Computed values

Q: What does r²SCAN give for TiV2Al4 in I4/mmm?
A: The small-sphere absorption in water over the 400–700 nm range is 16 μm²/μm³ and the small-sphere absorption in water over the 700–1350 nm range is 5.6 μm²/μm³.

Q: What does r²SCAN give for PdAuGa2 in C2/m?
A: The small-sphere absorption in water over the 400–700 nm range is 18 μm²/μm³ and the small-sphere absorption in water over the 700–1350 nm range is 5.4 μm²/μm³.

Q: What does r2SCAN+rVV10 give for Cs2RbAg2Br7 in I4/mmm?
A: The small-sphere absorption in water over the 400–700 nm range is 9.0 μm²/μm³ and the small-sphere absorption in water over the 700–1350 nm range is 30 μm²/μm³.

Task: estimate the r²SCAN result for Ti4Ru in R-3m.
Answer: small-sphere absorption in water over the 400–700 nm range 9.7 μm²/μm³ and small-sphere absorption in water over the 700–1350 nm range 4.2 μm²/μm³

Task: estimate the r²SCAN result for Nb7Ir6 in R-3m.
Answer: small-sphere absorption in water over the 400–700 nm range 9.4 μm²/μm³ and small-sphere absorption in water over the 700–1350 nm range 3.5 μm²/μm³

Task: estimate the r²SCAN result for Mg6Rh2Ag in P42/mnm.
Answer: small-sphere absorption in water over the 400–700 nm range 21 μm²/μm³ and small-sphere absorption in water over the 700–1350 nm range 4.8 μm²/μm³

Q: What does r²SCAN give for Mg8Pt2Si in Immm?
A: The small-sphere absorption in water over the 400–700 nm range is 16 μm²/μm³ and the small-sphere absorption in water over the 700–1350 nm range is 5.2 μm²/μm³.

Q: What does r²SCAN give for Y3Rh9Sn3B2 in P-62m?
A: The small-sphere absorption in water over the 400–700 nm range is 15 μm²/μm³ and the small-sphere absorption in water over the 700–1350 nm range is 4.6 μm²/μm³.

Q: What does r²SCAN give for SrCoZn2Ga in P4/mmm?
A: The small-sphere absorption in water over the 400–700 nm range is 12 μm²/μm³ and the small-sphere absorption in water over the 700–1350 nm range is 3.0 μm²/μm³.

Task: estimate the r²SCAN result for BaAu3Ga2 in Cmcm.
Answer: small-sphere absorption in water over the 400–700 nm range 19 μm²/μm³ and small-sphere absorption in water over the 700–1350 nm range 5.5 μm²/μm³

Q: What does r²SCAN give for Sr2Y2Sn2S in I4/mmm?
A: The small-sphere absorption in water over the 400–700 nm range is 18 μm²/μm³ and the small-sphere absorption in water over the 700–1350 nm range is 5.4 μm²/μm³.

Task: estimate the r²SCAN result for YIr3P2 in C2/m.
Answer: small-sphere absorption in water over the 400–700 nm range 9.7 μm²/μm³ and small-sphere absorption in water over the 700–1350 nm range 3.7 μm²/μm³

Q: What does r²SCAN give for Ni2RhCu in P4/mmm?
A: The small-sphere absorption in water over the 400–700 nm range is 13 μm²/μm³ and the small-sphere absorption in water over the 700–1350 nm range is 2.6 μm²/μm³.

Q: What does r²SCAN give for Mg3Pd12Cu in P4/mmm?
A: The small-sphere absorption in water over the 400–700 nm range is 18 μm²/μm³ and the small-sphere absorption in water over the 700–1350 nm range is 4.4 μm²/μm³.

Task: estimate the r²SCAN result for SrPd2Al9 in P6/mmm.
Answer: small-sphere absorption in water over the 400–700 nm range 9.3 μm²/μm³ and small-sphere absorption in water over the 700–1350 nm range 4.0 μm²/μm³

Q: What does r²SCAN give for Sr3Ga2Ge3 in Cmcm?
A: The small-sphere absorption in water over the 400–700 nm range is 10 μm²/μm³ and the small-sphere absorption in water over the 700–1350 nm range is 5.0 μm²/μm³.